ordered Ba0.5Sr1.5H3Br in Cm by WC (remark: doubtful: it includes the strain energy of another functional's geometry) -> enthalpy of mixing ΔH_mix from the P-3m1 end members Ba2H3Br and Sr2H3Br 6.342 meV/atom